Calculated properties

With vdW-DF-cx, we obtain for the Ti6CoS2(10-10) surface (P-62m) (17.3 Å slab) a work function of 3.09 eV.
Calculations on a mercury substitutional on gallium in beta-gallium(II) sulfide (on 1 of 16 sublattice sites) with rVV10 yield a calculated largest eigenvalue gap in the neighborhood of the Fermi level of 0.716 eV and a calculated E_gap (HOMO-LUMO) of 0.000 eV. Experiment gives undoped GaS (P63/mmc) a band gap of 2.4 eV (approximate).